Simulation summary

According to LDA (charged gate), CN|Si4|H at −0.48% strain with 25×10¹² holes per cm² has a ΔEg (Stark) of -15 meV, a gate voltage of -6.60 V and a capacitance-equivalent thickness t_CET of 1.71 nm.